Calculated properties

## Q³ α-cristobalite SiO₂(101) surface (4.9 SiOH nm⁻²), band of the bend of OH bonded to Si (mixed with the C-C stretch of CH3 bonded to C; rock of CH3 bonded to C; 2 modes per cell) at the reacting site after the step O-SiMe3* + AlMe2(OiPr) → O-AlMe(OiPr)* + SiMe4 (earlier: SiMe3(NMe2) binds at O-H and loses NMe2 as HNMe2), cell covering 1.6 square nanometres
rev-vdW-DF2 results
remark: such values missed their lab check in r2SCAN+rVV10; the product may have lower forms
intensity-weighted band centre (harmonic): 1132 cm-1